DFT results

- cassiterite (stannic oxide), gold diffusing interstitially, path: the lowest for long-range travel along one line, charge +3: r²SCAN (remark: not checked against measurements) ΔP<sub>min</sub>, lowest principal value of the transition-state elastic dipole tensor less the orientational average of the ground-state one (P > 0 for expansion) -3.1 eV, intermediate principal value of the saddle-point elastic dipole tensor relative to the orientation-averaged ground state (positive = expansive) 0.7 eV, largest principal value of the saddle-point elastic dipole tensor relative to the orientationally averaged ground-state dipole tensor (positive for lattice expansion) 0.7 eV
- α-quartz germanium oxide in No. 152, sulfur diffusing interstitially, path: the lowest for long-range travel along one line, charge 0: PBEsol (remark: a rival form or path lies close; not checked against measurements) ΔP<sub>min</sub>, lowest principal value of the transition-state elastic dipole tensor less the orientational average of the ground-state one (P > 0 for expansion) -3.7 eV, intermediate principal value of the saddle-point elastic dipole tensor relative to the orientation-averaged ground state (positive = expansive) -1.7 eV, largest principal value of the saddle-point elastic dipole tensor relative to the orientationally averaged ground-state dipole tensor (positive for lattice expansion) 5.5 eV
- zincblende aluminum arsenide, silver diffusing interstitially, path: the lowest for long-range travel, charge +1: r²SCAN (remark: a rival form or path lies close; not checked against measurements) ΔP<sub>min</sub>, lowest principal value of the transition-state elastic dipole tensor less the orientational average of the ground-state one (P > 0 for expansion) -0.3 eV, intermediate principal value of the saddle-point elastic dipole tensor relative to the orientation-averaged ground state (positive = expansive) 3.3 eV, largest principal value of the saddle-point elastic dipole tensor relative to the orientationally averaged ground-state dipole tensor (positive for lattice expansion) 3.3 eV
- cubic yttrium(III) oxide, tin diffusing interstitially, path: the lowest for long-range travel, charge +4: HSE06 (remark: not checked against measurements) ΔP<sub>min</sub>, lowest principal value of the transition-state elastic dipole tensor less the orientational average of the ground-state one (P > 0 for expansion) -8.9 eV, intermediate principal value of the saddle-point elastic dipole tensor relative to the orientation-averaged ground state (positive = expansive) 9.1 eV, largest principal value of the saddle-point elastic dipole tensor relative to the orientationally averaged ground-state dipole tensor (positive for lattice expansion) 22.5 eV
- Ni in Fm-3m, C migration by the interstitial mechanism, path: the lowest for long-range travel: RPBE (remark: this method missed its lab check) ΔP<sub>min</sub>, lowest principal value of the transition-state elastic dipole tensor less the orientational average of the ground-state one (P > 0 for expansion) 0.4 eV, intermediate principal value of the saddle-point elastic dipole tensor relative to the orientation-averaged ground state (positive = expansive) 4.9 eV, largest principal value of the saddle-point elastic dipole tensor relative to the orientationally averaged ground-state dipole tensor (positive for lattice expansion) 4.9 eV
- rhombohedral lanthanum aluminum oxide, silicon diffusing interstitially, path: the lowest for long-range travel, charge +4: r²SCAN (remark: rough, as the host's stress is far from linear; depends on the cell's size; a rival form or path lies close; not checked against measurements) ΔP<sub>min</sub>, lowest principal value of the transition-state elastic dipole tensor less the orientational average of the ground-state one (P > 0 for expansion) -7.8 eV, intermediate principal value of the saddle-point elastic dipole tensor relative to the orientation-averaged ground state (positive = expansive) 6.7 eV, largest principal value of the saddle-point elastic dipole tensor relative to the orientationally averaged ground-state dipole tensor (positive for lattice expansion) 23.9 eV
- C in Fd-3m, Pt migration by the interstitial mechanism, path: the lowest for long-range travel, charge 0: PBEsol (remark: a rival form or path lies close; the same calculation in r2SCAN missed its lab check) ΔP<sub>min</sub>, lowest principal value of the transition-state elastic dipole tensor less the orientational average of the ground-state one (P > 0 for expansion) -17.3 eV, intermediate principal value of the saddle-point elastic dipole tensor relative to the orientation-averaged ground state (positive = expansive) -4.1 eV, largest principal value of the saddle-point elastic dipole tensor relative to the orientationally averaged ground-state dipole tensor (positive for lattice expansion) 30.1 eV
- cubic boron nitride, silicon diffusing interstitially, path: the lowest for long-range travel, charge 0: PBEsol (remark: not checked against measurements) ΔP<sub>min</sub>, lowest principal value of the transition-state elastic dipole tensor less the orientational average of the ground-state one (P > 0 for expansion) -32.9 eV, intermediate principal value of the saddle-point elastic dipole tensor relative to the orientation-averaged ground state (positive = expansive) -3.2 eV, largest principal value of the saddle-point elastic dipole tensor relative to the orientationally averaged ground-state dipole tensor (positive for lattice expansion) 54.4 eV
- 4H-silicon carbide, sulfur–vacancy pair moving on the silicon sublattice, path: the lowest for long-range travel within one plane, charge +1: HSE06 (remark: a rival form or path lies close; the supercell may bias an open shell's anisotropy; not checked against measurements) ΔP<sub>min</sub>, lowest principal value of the transition-state elastic dipole tensor less the orientational average of the ground-state one (P > 0 for expansion) -1.2 eV, intermediate principal value of the saddle-point elastic dipole tensor relative to the orientation-averaged ground state (positive = expansive) 5.4 eV, largest principal value of the saddle-point elastic dipole tensor relative to the orientationally averaged ground-state dipole tensor (positive for lattice expansion) 30.6 eV
- wurtzite beryllia in No. 186, titanium–vacancy pair moving on the beryllium sublattice, path: the lowest for long-range travel within one plane, charge 0: HSE06 (remark: a rival form or path lies close; not checked against measurements) ΔP<sub>min</sub>, lowest principal value of the transition-state elastic dipole tensor less the orientational average of the ground-state one (P > 0 for expansion) -5.3 eV, intermediate principal value of the saddle-point elastic dipole tensor relative to the orientation-averaged ground state (positive = expansive) 4.3 eV, largest principal value of the saddle-point elastic dipole tensor relative to the orientationally averaged ground-state dipole tensor (positive for lattice expansion) 17.7 eV
- disilicon dinitride oxide (Si<sub>2</sub>N<sub>2</sub>O) in No. 36, iron diffusing interstitially, path: the lowest for long-range travel along one line, charge +2: r²SCAN (remark: the supercell may bias an open shell's anisotropy; not checked against measurements) ΔP<sub>min</sub>, lowest principal value of the transition-state elastic dipole tensor less the orientational average of the ground-state one (P > 0 for expansion) 3.4 eV, intermediate principal value of the saddle-point elastic dipole tensor relative to the orientation-averaged ground state (positive = expansive) 6.8 eV, largest principal value of the saddle-point elastic dipole tensor relative to the orientationally averaged ground-state dipole tensor (positive for lattice expansion) 13.6 eV
- cubic indium(III) phosphide in No. 216, carbon diffusing interstitially, path: the lowest for long-range travel, charge +2: r²SCAN (remark: a rival form or path lies close; this method missed its lab check) ΔP<sub>min</sub>, lowest principal value of the transition-state elastic dipole tensor less the orientational average of the ground-state one (P > 0 for expansion) -8.0 eV, intermediate principal value of the saddle-point elastic dipole tensor relative to the orientation-averaged ground state (positive = expansive) -0.3 eV, largest principal value of the saddle-point elastic dipole tensor relative to the orientationally averaged ground-state dipole tensor (positive for lattice expansion) 4.3 eV
- CuAu-I ordered As<sub>2</sub>GaIn in No. 115, selenium–vacancy pair moving on the arsenic sublattice, an ordered alloy, path: the lowest for long-range travel within one plane, charge +2: r²SCAN (remark: the pair may not be bound; a rival form or path lies close; not checked against measurements) ΔP<sub>min</sub>, lowest principal value of the transition-state elastic dipole tensor less the orientational average of the ground-state one (P > 0 for expansion) -2.0 eV, intermediate principal value of the saddle-point elastic dipole tensor relative to the orientation-averaged ground state (positive = expansive) -0.5 eV, largest principal value of the saddle-point elastic dipole tensor relative to the orientationally averaged ground-state dipole tensor (positive for lattice expansion) 13.9 eV
- zinc-blende GaSb in F-43m, Cl migration by the interstitial mechanism, path: the lowest for long-range travel, charge -1: PBEsol (remark: a rival form or path lies close; not checked against measurements) ΔP<sub>min</sub>, lowest principal value of the transition-state elastic dipole tensor less the orientational average of the ground-state one (P > 0 for expansion) -9.3 eV, intermediate principal value of the saddle-point elastic dipole tensor relative to the orientation-averaged ground state (positive = expansive) 4.5 eV, largest principal value of the saddle-point elastic dipole tensor relative to the orientationally averaged ground-state dipole tensor (positive for lattice expansion) 4.5 eV
- zinc-blende ZnS in F-43m, B migration by the interstitial mechanism, path: the lowest for long-range travel, charge +3: r²SCAN (remark: a rival form or path lies close; not checked against measurements) ΔP<sub>min</sub>, lowest principal value of the transition-state elastic dipole tensor less the orientational average of the ground-state one (P > 0 for expansion) -7.1 eV, intermediate principal value of the saddle-point elastic dipole tensor relative to the orientation-averaged ground state (positive = expansive) -4.2 eV, largest principal value of the saddle-point elastic dipole tensor relative to the orientationally averaged ground-state dipole tensor (positive for lattice expansion) -0.1 eV
- α-Al2O3 in R-3c, Ta migration by the interstitial mechanism, path: the lowest for long-range travel along one line, charge +2: PBEsol (remark: a rival form or path lies close; the supercell may bias an open shell's anisotropy; not checked against measurements) ΔP<sub>min</sub>, lowest principal value of the transition-state elastic dipole tensor less the orientational average of the ground-state one (P > 0 for expansion) -2.8 eV, intermediate principal value of the saddle-point elastic dipole tensor relative to the orientation-averaged ground state (positive = expansive) 5.8 eV, largest principal value of the saddle-point elastic dipole tensor relative to the orientationally averaged ground-state dipole tensor (positive for lattice expansion) 6.3 eV
- zincblende gallium(III) arsenide, scandium–vacancy pair moving on the gallium sublattice, path: the lowest for long-range travel, charge -3: HSE06 (remark: a rival form or path lies close; the same calculation in r2SCAN missed its lab check) ΔP<sub>min</sub>, lowest principal value of the transition-state elastic dipole tensor less the orientational average of the ground-state one (P > 0 for expansion) -5.4 eV, intermediate principal value of the saddle-point elastic dipole tensor relative to the orientation-averaged ground state (positive = expansive) 0.7 eV, largest principal value of the saddle-point elastic dipole tensor relative to the orientationally averaged ground-state dipole tensor (positive for lattice expansion) 3.7 eV
- cubic boron arsenide in No. 216, potassium diffusing interstitially, path: the lowest for long-range travel, charge +1: HSE06 (remark: not checked against measurements) ΔP<sub>min</sub>, lowest principal value of the transition-state elastic dipole tensor less the orientational average of the ground-state one (P > 0 for expansion) -11.8 eV, intermediate principal value of the saddle-point elastic dipole tensor relative to the orientation-averaged ground state (positive = expansive) -6.1 eV, largest principal value of the saddle-point elastic dipole tensor relative to the orientationally averaged ground-state dipole tensor (positive for lattice expansion) 20.8 eV
- osbornite (titanium mononitride), manganese–vacancy pair moving on the titanium sublattice, path: the lowest for long-range travel: r²SCAN (remark: a rival form or path lies close; not checked against measurements) ΔP<sub>min</sub>, lowest principal value of the transition-state elastic dipole tensor less the orientational average of the ground-state one (P > 0 for expansion) 2.7 eV, intermediate principal value of the saddle-point elastic dipole tensor relative to the orientation-averaged ground state (positive = expansive) 9.8 eV, largest principal value of the saddle-point elastic dipole tensor relative to the orientationally averaged ground-state dipole tensor (positive for lattice expansion) 21.7 eV
- cubic calcium fluoride, nickel diffusing interstitially, path: the lowest for long-range travel, charge +2: PBEsol (remark: a rival form or path lies close; the supercell may bias an open shell's anisotropy; not checked against measurements) ΔP<sub>min</sub>, lowest principal value of the transition-state elastic dipole tensor less the orientational average of the ground-state one (P > 0 for expansion) 0.3 eV, intermediate principal value of the saddle-point elastic dipole tensor relative to the orientation-averaged ground state (positive = expansive) 4.9 eV, largest principal value of the saddle-point elastic dipole tensor relative to the orientationally averaged ground-state dipole tensor (positive for lattice expansion) 14.4 eV